Simulation summary

PdSn5 [Fmmm, no. 69] by r2SCAN (remark: doubtful: the k-mesh, or the interpolation on it, may be too coarse) -> lattice parameter along the a axis 9.381 Å, unit cell dimension b 9.437 Å
Cd4Zn2S5Te [P3m1, no. 156], Ga dopant on a Zn site (next to 4 S), 1 in every 6 substituted by r2SCAN -> lattice parameter along the a axis 4.154 Å, c-axis lattice parameter 20.18 Å, mean dopant–neighbour distance over the 4 closest atoms 2.474 Å, relative change in volume per atom 1.019 %